At the PBEsol on r²SCAN geometries level, Sb-for-Ta substitution in amorphous Ir45Ta55 (mean across local environments, one per site) (remark: the same calculation in r2SCAN missed its lab check; a learned potential made the glass; only 2 sites gave a value; sites were chosen for an easy hop of the host's atom) shows an Ea(vacancy hop) − Ea(Ta self-hop), from barrier difference minus vacancy binding of -0.87 eV.

According to r²SCAN+rVV10, HfO2 (polar orthorhombic Pca2₁) doped with Nd on 6.25% of the cation sublattice and charge-balanced by vacancies on 1.56% of O sites ((001)-oriented film at -2% biaxial strain, single Hf30Nd2O63 special quasirandom structure) has a mean bond length of neodymium atoms of 2.332 Å.

According to RPBE at r²SCAN's lattice, a pair made of a silicon-on-hafnium antisite and an aluminum dopant on a silicon site (Si_Hf–Al_Si) in zircon-type hafnium silicate (charge -2, C1 symmetry, local vibrational mode: the 2nd highest of 2, mainly a stretch of O-Al, in a phonon gap) (remark: its lab check passed, but had no case like this) has a harmonic frequency ω of 815 cm-1.

At the rev-vdW-DF2 level, the reaction H2O* → OH* + H* on Ir(211) precovered with 1.6 (EtCp) per nm² (1.82 nm² cell) (remark: this method missed its lab check on clean surfaces' barriers; the clean surface's cell may differ in width) shows a ΔΔE_TS (covered − clean, each vs. gas phase) of -0.02 eV.

At the r²SCAN+rVV10//rev-vdW-DF2 level, Al(CH3)3 adsorbed on the CH3-precovered Al-terminated Al3Ti(110) surface (8.6 CH3/nm²) (A = 1.4 nm²) (remark: the same calculation in rev-vdW-DF2 missed its lab check on clean surfaces; the surface itself rearranges; the layer rearranges into a lower form than its reference; an adsorbed state may be short-lived; it may split as it lands; the layer has a lower arrangement that the search missed; the layer is metastable) shows an adsorption energy (negative values indicate binding) of -0.51 eV.

At the DD-PBE0 on HSE06 geometries level, a pair made of the fluorine interstitial and a gallium dopant on a zirconium site (F_i–Ga_Zr) in monoclinic zirconia (P2_1/c) (defect charge -1, electron spin 1/2, point symmetry ~C1) (remark: this charge is never the stable one) shows a total fluorine spin population of 0.00 electrons, a total gallium spin population of 0.00 electrons, a total oxygen spin population of 1.04 electrons and a total zirconium spin population of -0.04 electrons.

At the HSE06 ΔSCF on r²SCAN+rVV10 geometries level, a surface O atom (bonded to 3 Al, and to Ti of the adsorbate; level with the adsorbate-free surface's top heavy atom; O-Al 1.83 to 2.09 Å, O-adsorbate Ti 1.98 Å; one of 2 alike) beside intact adsorbed TiI4 on clean α-Al2O3(0001) (areal coverage of 0.73 per square nanometer) (remark: its lab check passed, but had no case like this; partly dissociated, with a bond stretched by over 18%; at best metastable, as a reacted form is lower) shows a BE(O 1s) relative to E_vac of the surface prior to adsorption (single-line experimental calibration) of 536.17 eV and an O 1s binding energy shift relative to the substrate peak of 0.93 eV.

At the r2SCAN meta-GGA level, Ta-for-Ru substitution at the coincidence-site-lattice interface of RuAl(110) with O-terminated α-quartz SiO2(0001) (Ru replaced by a solute atom 2.5 Å from the interface, coverage one solute per 1.26 nm², 10 and 6 surface cells matched, relative rotation 0°, SiO2 strained 1.1% and -1%) (remark: not checked against measurements; an idealized interface, with no sites tried inside the SiO2; the partner has distorted; may not be fully relaxed; the host has moments that may be an artifact; the interface was relaxed in a higher electronic state) shows a ΔE_seg from a substitutional site in bulk RuAl (negative = attractive) of -2.50 eV.